{"compound": "pyrite-type cobalt ditelluride", "method": "r²SCAN", "local magnetic moment on Co [μB]": 1.13, "local magnetic moment on Te [μB]": -0.04}
{"compound": "Ti2CoNi5", "space_group": "No. 55", "method": "r²SCAN", "local magnetic moment on Ti [μB]": -0.17, "local magnetic moment on Co [μB]": 0.86}
{"compound": "NiMn4O8", "space_group": "No. 12", "method": "r2SCAN+U", "local magnetic moment on Ni [μB]": -1.66}
{"compound": "Ti2NbFe9", "space_group": "No. 166", "method": "r²SCAN", "local magnetic moment on Ti [μB]": -1.06, "local magnetic moment on Nb [μB]": -0.71}
{"compound": "WFeIr2", "space_group": "Pmmm", "method": "r²SCAN", "local magnetic moment on W [μB]": -0.18, "local magnetic moment on Fe [μB]": 2.99, "local magnetic moment on Ir [μB]": 0.10}
{"compound": "Ta2Ni3Zn", "space_group": "No. 194", "method": "r²SCAN", "local magnetic moment on Ta [μB]": 0.37, "local magnetic moment on Ni [μB]": 0.27}
{"compound": "Cu3MnCr8Se16", "space_group": "No. 160", "method": "r²SCAN", "local magnetic moment on Mn [μB]": 4.07}
{"compound": "C14H32B2CoO18", "space_group": "No. 2", "method": "r2SCAN+rVV10", "local magnetic moment on Co [μB]": 2.60}
{"compound": "EuAl2Br8", "space_group": "No. 13", "method": "r2SCAN+rVV10", "local magnetic moment on Eu [μB]": 6.93}
{"compound": "TlAgNpCl6", "space_group": "No. 163", "method": "r2SCAN+U", "local magnetic moment on Np [μB]": 2.89}
{"compound": "Ti3Ni2Ga4", "space_group": "C2/m", "method": "r²SCAN", "local magnetic moment on Ni [μB]": 0.24}
{"compound": "Tl3U2VS6", "space_group": "No. 12", "method": "r²SCAN", "local magnetic moment on U [μB]": 2.28, "local magnetic moment on V [μB]": 2.39}
{"compound": "FeCoNiIr", "space_group": "No. 47", "method": "r²SCAN", "local magnetic moment on Fe [μB]": 3.16, "local magnetic moment on Co [μB]": 2.00, "local magnetic moment on Ni [μB]": 0.71, "local magnetic moment on Ir [μB]": 0.65}
{"compound": "Hf2CrPt", "space_group": "No. 123", "method": "r²SCAN", "local magnetic moment on Hf [μB]": -0.15, "local magnetic moment on Cr [μB]": 1.19}
{"compound": "Ti2Fe2RuIrGa2", "space_group": "No. 115", "method": "r²SCAN", "local magnetic moment on Ru [μB]": 0.03}
{"compound": "K2TlCeSe4", "space_group": "No. 10", "method": "r2SCAN+rVV10", "local magnetic moment on Ce [μB]": 0.75}